DFT results

The band of the O-H stretch of OH bonded to Hf (the lower in wavenumber of 2 such; one mode per cell) at the reacting site after the step O-H* + O-Hf(OH)3* → (O)2Hf(OH)2* + H2O (earlier: HfCl4 binds at O-H and loses Cl as HCl, then H2O replaces the grafted group's Cl with OH, releasing HCl (three times)) on amorphous SiO2 with 4.1 OH per nm² (1.5 nm² cell) was studied in r²SCAN+rVV10 (remark: not checked against measurements; one small patch, and a learned potential made the glass; the product may have lower forms), where its infrared intensity (per cell, field normal to the surface) equals 4.2 km/mol.